Rb4H2BrCl (P2/m); r2SCAN+rVV10; VB1–VB2 splitting: 0.14 eV
Na2SrV2O7 (R32); r2SCAN; VB1–VB2 splitting: 0.00 eV
Ca2RhSbO6 (P21/c); r2SCAN; VB1–VB2 splitting: 0.00 eV
C6H10S (C2/c); r2SCAN+rVV10; VB1–VB2 splitting: 0.00 eV
AuSH (Aem2); r2SCAN+rVV10; VB1–VB2 splitting: 1.82 eV
Rb4SrU3S12 (Im-3m); r2SCAN+rVV10; VB1–VB2 splitting: 0.00 eV
RhSbTe (Pca21); r2SCAN; VB1–VB2 splitting: 0.43 eV
NaGaSeS (Cc); r2SCAN+rVV10; VB1–VB2 splitting: 0.37 eV
AuI (P42/ncm); r2SCAN+rVV10; VB1–VB2 splitting: 0.00 eV
CaZn2As2 (P-3m1); r2SCAN; VB1–VB2 splitting: 0.00 eV
BaPd2O3 (I41/amd); r2SCAN; VB1–VB2 splitting: 0.00 eV
K2S2 (P-62m); r2SCAN+rVV10; VB1–VB2 splitting: 0.00 eV
Ra3ThS7 (Imm2); r2SCAN+rVV10; VB1–VB2 splitting: 0.15 eV
Sr(BF4)F (C2/c); r2SCAN; VB1–VB2 splitting: 0.14 eV
Ba3GeO5 (P4/ncc); r2SCAN; VB1–VB2 splitting: 0.00 eV
BaCa2MoN4 (Pmn21); r2SCAN; VB1–VB2 splitting: 0.01 eV